DFT results

scalar-relativistic PBE0 gives the K–Lu pair (neutral atoms, isolated) (lowest electronic state found, head-on collision, vs. center-of-mass energy) (remark: not checked against measurements) an internuclear separation at closest approach for E = 1 eV of 2.505 Å, an internuclear separation at closest approach for E = 3 eV of 2.138 Å, an internuclear separation at closest approach for E = 10 eV of 1.743 Å, an internuclear separation at closest approach for E = 30 eV of 1.412 Å, an internuclear separation at closest approach for E = 100 eV of 1.084 Å and an internuclear separation at closest approach for E = 300 eV of 0.832 Å.
LAK on r²SCAN geometries predicts that an In atom (bonded to 6 O; 3.79 Å from the defect) at an O vacancy (charge 0; the missing O was bonded to 1 In and 2 Ga; nearest metals Ga at 1.6 Å, Ga at 1.6 Å, In at 2.1 Å, Zn at 3.2 Å and In at 3.2 Å) in amorphous 2:1:1 indium-gallium-zinc oxide (remark: such values missed their lab check, which had only other elements; a learned potential made the glass) has a nuclear quadrupole interaction constant C_Q(¹¹⁵In) of -98 MHz.
scalar-relativistic MP2 gives the isolated neutral Ge–Ge diatomic system (lowest-energy state found, classical scattering from the repulsive branch, as a function of c.m. collision energy) (remark: not checked against measurements) a momentum-transport cross section for collisions at 100 eV of 3.66 Å² and a momentum-transport cross section for collisions at 300 eV of 2.34 Å².
r²SCAN ΔSCF on r²SCAN+rVV10 geometries gives a surface O atom (bonded to H and Si; 3.3 Å below the surface's top heavy atom; one of 4 alike) of low-cristobalite SiO₂ (101) facet carrying trimethylsilyloxy groups at 2.4/nm² and OH at 2.4/nm² (remark: its lab check passed, but had no case like this; one of several forms of this termination) an O 1s ionization potential (IP, relative to vacuum, aligned to one experimental line) of 537.76 eV, an O 1s CLS relative to the substrate component of 0.49 eV, an initial-state contribution to the O 1s core-level shift relative to the substrate peak of -0.01 eV and a final-state (screening) contribution to the O 1s binding energy shift from the substrate line of 0.50 eV.
r²SCAN + transition-state theory gives interstitial H in amorphous In-Ga-Zn oxide (In:Ga:Zn = 1:3:6) (154-atom sample no. 2) (remark: a learned potential made the glass; the activation energy is too high, to judge by measurements) an Arrhenius activation energy of the defect diffusivity (q = +1, 100–400 °C) of 1.24 eV and a log10 of the diffusion pre-exponential factor D0 in cm²/s, charge state +1, 100 to 400 °C of -0.8.
transition-state theory on HSE06-D3(BJ)//r²SCAN+rVV10 predicts that HfI4 adsorbed on a full inhibitor layer of butylphosphonic acid (bound by BuPO3H2 + OH* → PC4H10O3* + H2O; 3.3 per nm²), less one molecule per cell, on amorphous HfO₂ with 6.7 OH/nm² (supercell area 1.19 nm², p_gas = 10 Pa) (remark: not checked against measurements; one patch of a glass that a learned potential made; with estimated vibrations) has a lg θeq for molecular adsorption at 250 °C, with no reactions considered of 0.0.
ωB97M-V//ωB97X-D3(BJ) predicts that the gas-phase dissociation HfMeCl⁻ → HfMe + Cl⁻ (remark: not checked against measurements) has an E_diss at 0 K of 2.39 eV.
optB88-vdW//r²SCAN+rVV10 predicts that the reaction O-H* + MoOCl4 → O-MoOCl3* + HCl at a full inhibitor layer of ethanol (bound by EtOH + OH* → C2H5O* + H2O; 5.4 per nm²), less one molecule per cell, on amorphous Al₂O₃ with 7.2 OH/nm² (supercell area of 1.11 nm²) (remark: not checked against measurements; one patch of a glass that a learned potential made; the slab has a lower form) has a ΔE, separated reactants → adsorbed products of 0.20 eV and an energy of the separated products relative to the separated reactants of -0.33 eV.